Formula & Symmetry & System & Theory & Result & observed \\
\hline
Zr$_{4}$O$_{4}$TeS$_{3}$ & #107 & - & rev-vdW-DF2 & onset of strong absorption (10 per μm) 2.019 eV; reflectance at 589 nm 37.47 %; refractive index at 589 nm 4.043; extinction coefficient at 589 nm 0.655; refractive index at 193 nm 1.958; extinction coefficient at 193 nm 1.762 & - \\
InS & #58 & +1.12% shear deformation between [010] and [100] & DFT-HSE06 & onset of strong absorption (10 per μm) 2.631 eV; reflectance at 589 nm 26.24 %; refractive index at 589 nm 3.100; extinction coefficient at 589 nm 0.000; refractive index at 193 nm 1.868; extinction coefficient at 193 nm 2.033 & - \\
Ga$_{2}$AlN$_{2}$P & #44 & - & mBJ & onset of strong absorption (10 per μm) 3.869 eV; reflectance at 589 nm 19.18 %; refractive index at 589 nm 2.558; extinction coefficient at 589 nm 0.013; refractive index at 193 nm 2.644; extinction coefficient at 193 nm 1.726 & - \\
Rb2LaYO4 & P2/m & - & DFT-HSE06 & onset of strong absorption (10 per μm) 5.617 eV; reflectance at 589 nm 8.654 %; refractive index at 589 nm 1.834; extinction coefficient at 589 nm 0.000; refractive index at 193 nm 2.196; extinction coefficient at 193 nm 0.319 & - \\
Pb$_{2}$SnZnSe$_{4}$ & #6 & lattice fixed to that of Pb$_{2}$SnZnS$_{4}$ & DFT-PBEsol & onset of strong absorption (10 per μm) 1.576 eV; reflectance at 589 nm 43.26 %; refractive index at 589 nm 4.393; extinction coefficient at 589 nm 1.373; refractive index at 193 nm 1.303; extinction coefficient at 193 nm 2.086 & - \\
AlB$_{3}$N$_{3}$P & #187 & - & r²SCAN+rVV10 & onset of strong absorption (10 per μm) 2.594 eV; reflectance at 589 nm 22.77 %; refractive index at 589 nm 2.823; extinction coefficient at 589 nm 0.078; refractive index at 193 nm 2.250; extinction coefficient at 193 nm 1.412 & - \\
2H-AgAlO$_{2}$ & - & (11-20) plane strained biaxially by +1.2% & DFT-r2SCAN & onset of strong absorption (10 per μm) 3.361 eV; reflectance at 589 nm 17.82 %; refractive index at 589 nm 2.461; extinction coefficient at 589 nm 0.000; refractive index at 193 nm 0.888; extinction coefficient at 193 nm 1.018 & - \\
Y$_{2}$VAsO$_{8}$ & #82 & - & DFT-HSE06 & onset of strong absorption (10 per μm) 4.787 eV; reflectance at 589 nm 11.88 %; refractive index at 589 nm 2.052; extinction coefficient at 589 nm 0.000; refractive index at 193 nm 2.250; extinction coefficient at 193 nm 0.566 & - \\
ordered Hg$_{0.5}$Zn$_{0.5}$S$_{0.75}$Te$_{0.25}$ & #8 & - & HSE12s & onset of strong absorption (10 per μm) 2.631 eV; reflectance at 589 nm 23.52 %; refractive index at 589 nm 2.850; extinction coefficient at 589 nm 0.288; refractive index at 193 nm 2.557; extinction coefficient at 193 nm 1.815 & - \\
CuAu-type CuInS$_{2}$ & - & - & evGW0@r²SCAN & onset of strong absorption (10 per μm) 2.077 eV; reflectance at 589 nm 25.70 %; refractive index at 589 nm 2.964; extinction coefficient at 589 nm 0.494; refractive index at 193 nm 2.479; extinction coefficient at 193 nm 1.860 & CuInS2 (chalcopyrite, I-42d): refractive index 2.6 \\
Ag4C4N4Te3S & Pm & +1.5% biaxial strain in the (001) plane & GW (G₀W₀@HSE06) & onset of strong absorption (10 per μm) 3.985 eV; reflectance at 589 nm 12.51 %; refractive index at 589 nm 2.095; refractive index at 193 nm 2.205; extinction coefficient at 193 nm 1.463 & - \\
double perovskite Ba$_{2}$YSbO$_{6}$ & #225 & - & DFT-r2SCAN & onset of strong absorption (10 per μm) 5.761 eV; reflectance at 589 nm 11.34 %; refractive index at 589 nm 2.016; extinction coefficient at 589 nm 0.000; refractive index at 193 nm 2.855; extinction coefficient at 193 nm 0.725 & - \\
HfO3 & Cmcm & +0.5% biaxial strain in the (010) plane & r²SCAN+D3(BJ) & onset of strong absorption (10 per μm) 6.359 eV; reflectance at 589 nm 11.35 %; refractive index at 589 nm 2.016; extinction coefficient at 589 nm 0.000; refractive index at 193 nm 2.675; extinction coefficient at 193 nm 0.182 & - \\
Cs4BiAsO5 & Cm & - & DD-RSH-CAM & onset of strong absorption (10 per μm) 5.005 eV; reflectance at 589 nm 7.551 %; refractive index at 589 nm 1.758; extinction coefficient at 589 nm 0.000; refractive index at 193 nm 2.117; extinction coefficient at 193 nm 0.380 & - \\
ordered Cd$_{0.75}$Zn$_{0.25}$S & #166 & external pressure of 8 GPa & DFT-HSE06 & onset of strong absorption (10 per μm) 3.759 eV; reflectance at 589 nm 23.46 %; refractive index at 589 nm 2.879; extinction coefficient at 589 nm 0.007; refractive index at 193 nm 1.905; extinction coefficient at 193 nm 2.559 & - \\
CuBSSe & Cc & - & DFT-r2SCAN & onset of strong absorption (10 per μm) 2.919 eV; reflectance at 589 nm 27.84 %; refractive index at 589 nm 3.234; extinction coefficient at 589 nm 0.004; refractive index at 193 nm 2.698; extinction coefficient at 193 nm 1.435 & - \\
LuCuO$_{3}$ & #57 & +2.25% shear deformation between [010] and [001] & DFT-r2SCAN & onset of strong absorption (10 per μm) 1.540 eV; reflectance at 589 nm 36.51 %; refractive index at 589 nm 2.699; extinction coefficient at 589 nm 1.823; refractive index at 193 nm 1.948; extinction coefficient at 193 nm 0.453 & - \\
RbAlS$_{2}$ & #71 & - & r²SCAN0 & onset of strong absorption (10 per μm) 6.214 eV; reflectance at 589 nm 8.801 %; refractive index at 589 nm 1.844; extinction coefficient at 589 nm 0.000; refractive index at 193 nm 2.508; extinction coefficient at 193 nm 0.217 & - \\
alpha-quartz SiO2 & P3221 & +2.4% shear strain between [11-20] and [0001] & DD-RSH-CAM & onset of strong absorption (10 per μm) 12.40 eV; reflectance at 589 nm 3.157 %; refractive index at 589 nm 1.432; extinction coefficient at 589 nm 0.000; refractive index at 193 nm 1.478; extinction coefficient at 193 nm 0.000 & unstrained SiO2 (quartz, P3121): refractive index 1.55 (rounded) \\
HfTi$_{2}$SiO$_{8}$ & #59 & - & DFT-r2SCAN & onset of strong absorption (10 per μm) 3.195 eV; reflectance at 589 nm 18.83 %; refractive index at 589 nm 2.534; extinction coefficient at 589 nm 0.000; refractive index at 193 nm 2.300; extinction coefficient at 193 nm 0.917 & - \\
AgBC$_{4}$N$_{4}$ & #215 & - & evGW0@r²SCAN & onset of strong absorption (10 per μm) 7.847 eV; reflectance at 589 nm 4.160 %; refractive index at 589 nm 1.512; extinction coefficient at 589 nm 0.000; refractive index at 193 nm 1.695; extinction coefficient at 193 nm 0.000 & - \\
YbFCl & P4/nmm & at 6 GPa & DFT-PBEsol & onset of strong absorption (10 per μm) 7.251 eV; reflectance at 589 nm 10.22 %; refractive index at 589 nm 1.940; extinction coefficient at 589 nm 0.000; refractive index at 193 nm 2.346; extinction coefficient at 193 nm 0.014 & - \\
GeZrO3 & P4mm & - & sX-LDA & onset of strong absorption (10 per μm) 4.353 eV; reflectance at 589 nm 16.03 %; refractive index at 589 nm 2.336; extinction coefficient at 589 nm 0.000; refractive index at 193 nm 2.846; extinction coefficient at 193 nm 1.102 & - \\
ordered CdS$_{0.8}$Se$_{0.2}$ & #87 & - & DFT-HSE06 & onset of strong absorption (10 per μm) 3.193 eV; reflectance at 589 nm 24.77 %; refractive index at 589 nm 2.981; extinction coefficient at 589 nm 0.004; refractive index at 193 nm 1.663; extinction coefficient at 193 nm 2.008 & - \\
chalcopyrite AgGaS2 & I-42d & - & WC & onset of strong absorption (10 per μm) 2.454 eV; reflectance at 589 nm 26.06 %; refractive index at 589 nm 3.058; extinction coefficient at 589 nm 0.276; refractive index at 193 nm 2.370; extinction coefficient at 193 nm 1.930 & refractive index 2.4 (chalcopyrite, mid-infrared) \\
Hf$_{2}$ZrSiO$_{8}$ & #111 & - & mBJ & onset of strong absorption (10 per μm) 6.296 eV; reflectance at 589 nm 11.00 %; refractive index at 589 nm 1.993; extinction coefficient at 589 nm 0.000; refractive index at 193 nm 2.646; extinction coefficient at 193 nm 0.254 & - \\
MgB$_{2}$GeO$_{6}$ & #148 & external pressure of 8 GPa & DFT-r2SCAN & onset of strong absorption (10 per μm) 6.840 eV; reflectance at 589 nm 7.830 %; refractive index at 589 nm 1.777; extinction coefficient at 589 nm 0.000; refractive index at 193 nm 2.058; extinction coefficient at 193 nm 0.076 & - \\
SiI4 & I-43m & - & r²SCAN+D4 & onset of strong absorption (10 per μm) 3.809 eV; reflectance at 589 nm 11.37 %; refractive index at 589 nm 2.018; extinction coefficient at 589 nm 0.000; refractive index at 193 nm 1.569; extinction coefficient at 193 nm 1.411 & - \\
RbKCdO$_{2}$ & #107 & ε$_{biax}$ = +3% in the (001) plane, all other strains zero & DFT-r2SCAN & onset of strong absorption (10 per μm) 3.204 eV; reflectance at 589 nm 10.80 %; refractive index at 589 nm 1.979; extinction coefficient at 589 nm 0.003; refractive index at 193 nm 1.367; extinction coefficient at 193 nm 0.562 & - \\
BeCu2GeS4 & Ama2 & - & DFT-r2SCAN & onset of strong absorption (10 per μm) 2.147 eV; reflectance at 589 nm 26.54 %; extinction coefficient at 589 nm 0.432; refractive index at 193 nm 2.414; extinction coefficient at 193 nm 1.321 & - \\
La6IrO12 & R-3 & +3% biaxial strain in the (0001) plane, other dimensions held & DFT-PBEsol & onset of strong absorption (10 per μm) 1.473 eV; reflectance at 589 nm 20.46 %; refractive index at 589 nm 1.895; extinction coefficient at 589 nm 1.072; refractive index at 193 nm 2.643; extinction coefficient at 193 nm 1.239 & - \\
LaBiAl$_{2}$O$_{6}$ & #164 & - & QSGW & onset of strong absorption (10 per μm) 6.068 eV; reflectance at 589 nm 11.71 %; refractive index at 589 nm 2.040; extinction coefficient at 589 nm 0.000; refractive index at 193 nm 2.713; extinction coefficient at 193 nm 0.520 & - \\